Calculated properties

According to r2SCAN, Mo substituting for Si at the (110) twin boundary in MnP-type NiSi (most stable site, one solute atom per 0.68 nm²) has a shortest Mo–Si interatomic distance involving the solute of 2.38 Å, a shortest Mo–Ni interatomic distance involving the solute of 2.46 Å, a Bader charge on the Mo solute atom of 0.59 e, a Hirshfeld spin moment of the Mo solute of 0.00 Bohr magnetons and a Voronoi cell volume of the Mo solute of 13.0 Å³.